Calculations on sulvanite-type Cu3TaTe4 with a fit to the RPA's screening (on r2SCAN's bands) yield a range-separation parameter μ of 1.24 Å⁻¹.

With a fit to the RPA's screening (on r2SCAN's bands), we obtain for trigonal LiMgI3 (P-31m) a range-separation parameter μ of 1.15 Å⁻¹.

With a fit to the RPA's screening (on r2SCAN's bands), we obtain for rhombohedral NaLi4Cl5 (R-3m) a range-separation parameter μ of 1.29 Å⁻¹.